r2SCAN molecular dynamics gives the recoil ejection of SiCl from the surface of Si(100)-(2×1), with one OH and one H on each dimer, and every OH on the same side of the row, then modified (OH replaced by Cl: 0.8 per nm²) (kick along the outward normal to the group SiCl as a whole, which has 3 Si-Si bonds to the surface and whose Si lies 2.10 Å below the highest atom, 1.18 nm² cell at 0 K, one trajectory after a recoil of 10.16 eV) a SiCl center-of-mass kinetic energy along the surface normal at 112.3 fs of 0.86 eV and a SiCl center-of-mass kinetic energy along the surface normal at 146.8 fs of 0.58 eV. RPBE-D3//r2SCAN+rVV10 gives SiHMe3 adsorbed on amorphous HfO2 with 6.7 F per nm² (not dissociated, surface concentration 0.84E14 cm-2) (remark: not checked against measurements; one small patch, and a learned potential made the glass; the surface is metastable, as it has a lower form) an adsorption energy E$_{ads}$ (negative = exothermic) of -0.84 eV. PBEsol on HSE06 geometries predicts that a rhodium interstitial (Rh$_\text{i}$) in gallium mononitride (charge +1, spin 1, about C3v symmetry, nucleus: Ga with 4 N at 1.92 to 1.94 Å, 4.12 Å from the atom with the most spin, mean of 3 alike) has an e²qQ/h for ⁶⁹Ga of 5.98 MHz and a Voronoi spin population of the atom of 0.024 electrons. HSE06 at r2SCAN's lattice gives Be on Si's site next to interstitial F in 4H-SiC in P63mc (4H polytype, charge -1, C1 symmetry, local vibrational mode: the highest of 5, mainly a stretch of C-F) (remark: may lie within the host's longitudinal optical band) an ω$_{harm}$ of 1042 1/cm. a mean-field microkinetic model on rev-vdW-DF2 (worse than guessing on published processes) predicts that an AB-type thermal ALD cycle for Ru on Ru(0001) (A = Ru(cod)(CO)$_{3}$, B = H$_{2}$O) (doses: 10 Pa for 2 s then 100 Pa for 10 s, with 5 s purges, cod: 1,5-cyclooctadiene) (remark: this model missed its lab check; the model has no sink for the precursor's carbon, so any that stays limits growth; self-limited growth, with solid C favoured; the cycles swing, perhaps falsely, and their mean is taken) has a net areal density of Ru atoms added per cycle at 300 °C of 0.61 atoms/nm². rev-vdW-DF2 predicts that the reaction SiH2I* → SiH2* + I* on Sc/Si-terminated ScSi(010) (axes c < a < b) (remark: this method missed its lab check; a bond is so stretched that an adsorbate may be little more than its pieces) has a barrier height from the adsorbed reactant to the transition state of 0.14 eV. r2SCAN meta-GGA predicts that a Ga atom (bonded to 5 O at 1.89 to 2.13 Å) in amorphous In-Ga oxide (In:Ga = 1:2) (defect-free, quenched sample 5) (remark: such values missed their lab check; a learned potential made the glass) has a C_Q(⁷¹Ga) of -13.8 MHz and a η$_{Q}$ of 0.75. r2SCAN meta-GGA predicts that hafnium(III) nitride in Fm-3m, cubic (under uniaxial tension along [111], all other stress components relaxed) (remark: past the first instability in r2SCAN) has a transverse strain along [1-10] at 50% tensile strain of -4.6 %. DFT-LDA predicts that polar orthorhombic (Pca21) Hf0.5Zr0.5O2 with Ba on 3.12% of the cation sites and compensating vacancies on 1.56% of the O sites (clamped to the polar phase's (111) plane at +3% biaxial strain, in its own lowest orientation, one quasi-random Zr16Hf15BaO63 cell) (remark: not checked against measurements) has a min(a$_{pc}$, b$_{pc}$, c$_{pc}$) of 5.066 Å, an intermediate pseudocubic lattice constant of 5.087 Å and a longest pseudocubic axis of 5.278 Å. TASK on r2SCAN geometries gives Zn$_{2}$SnO$_{4}$ (P$_{4122}$) with 12.5% W substitution for Sn (1.5×10²¹ cm⁻³) (neutral dopants on a regular lattice, r2SCAN cell of the dopant-free crystal, SOC off) (remark: not checked against measurements) a relative conduction band velocity at E$_{F}$ assuming one electron per dopant (doped over undoped, with the dopant-array band-folding correction) of 0.98, an unfolded CB spectral weight at E$_{F}$ assuming 1 e⁻ per dopant of 91 %, a W character of the CB (at E$_{F}$ for 1 e⁻ per dopant) of 3.6 % and a CB weight on replaced host atom (undoped, at E$_{F}$ for n = N$_{dopant}$) of 3.1 %. optB88-vdW on rev-vdW-DF2 geometries gives an ordered monolayer of the phosphonic acid C18H39O3P (R-PO(OH)2 → RPO3H* + ½ H2, R = octadecyl) on bare Co(0001) substrate (4.76 × 10¹⁴ molecules/cm², 1 per cell) (remark: not checked against measurements) a ΔE$_{rxn}$ per molecule (vs uncoated surface + gas, negative if favourable) of -3.89 eV. B3LYP-D4/C-PCM with no outer waters gives the aqueous species Hf(C$_{10}$H$_{14}$N$_{2}$O$_{8}$)(H$_{2}$O)$_{2}$²⁺ (square antiprismatic, singlet, ligand bound by 2 amine N and 4 carboxyl O, protonated at carboxyl O ×2; ligand, in any protonation state: ethylenediaminetetraacetate) a highest normal-mode frequency (harmonic) of 3816 1/cm.